Computed values

[r²SCAN+rVV10] HgSc2Se4 in Fd-3m: volume per atom = 25.4 Å^3/atom
[r2SCAN] Ni3Se2Te2V in Cmm2: formation energy per atom = -0.39 eV atom⁻¹
[r2SCAN] Y2Pd3 in Cmce: volume per atom = 20.7 Å^3/atom
[r²SCAN+rVV10] Cl6GaNaTh in P42nm: ΔE(VB1–VB2) = 0.00 eV
[r2SCAN] InPt2Ti2 in P4/mbm: DOS(EF) = 0.64 per eV per atom
[r2SCAN] F6PdTlZn in Imma: magnetization M = 0.00 Bohr magnetons per atom
[r2SCAN] Au3CuMg2 in Cmmm: average volume of magnesium atoms by Bader partitioning = 5.5 Å³, average volume of copper atoms by Bader partitioning = 11.9 Å³, average volume of gold atoms by Bader partitioning = 25.1 Å³
[r2SCAN] F7LiYb2 in Cmm2: calculated E_gap = 1.01 eV
[r2SCAN] In5NbZr6 in Cmmm: absorptive part of the interband relative permittivity at 3 eV = 16, absorptive part of the interband relative permittivity at 5 eV = 10
[r2SCAN] Sc8Ge3SiTe4 in R-3m: formation energy per atom = -1.16 eV atom⁻¹
[r2SCAN] Y2Ni3CuGe4 in P-4m2: rigidity modulus = 58.9 GPa, Young's modulus E = 153 GPa, transverse contraction ratio = 0.30, crystallographic density Dx = 7.37 g/cm3, bulk modulus −V(∂P/∂V) = 129 GPa, AU = 0.32
[r2SCAN] AgCaSi3Yb in Fmmm: absorptive part of the interband relative permittivity at 3 eV = 14, absorptive part of the interband relative permittivity at 5 eV = 7.9
[r2SCAN] Tb2Co3Ga9 in Cmcm: Tb 5d orbital occupancy per atom = 2.5, centre of gravity of the occupied Tb 5d states with respect to the Fermi energy = -2.78 eV, Co 3d orbital occupancy per atom = 8.0, centre of gravity of the occupied Co 3d states with respect to the Fermi energy = -1.43 eV, Ga 4s orbital occupancy per atom = 1.0, centre of gravity of the occupied Ga 4s states with respect to the Fermi energy = -6.62 eV
[r²SCAN+rVV10] AcK3Nd2Te6 in C2/m: minimum Nd–Te interatomic distance = 3.20 Å, minimum Ac–Te interatomic distance = 3.31 Å, minimum K–Te interatomic distance = 3.45 Å
[r²SCAN+rVV10] Ce2Rb3Te6Th in C2/m: formation energy per atom = -1.57 eV atom⁻¹
[r2SCAN] BaCu3Pt2 in P6/mmm: optical reflectivity R at 450 nm = 48 %, optical reflectivity R at 550 nm = 54 %, optical reflectivity R at 633 nm = 54 %, optical reflectivity R at 650 nm = 55 %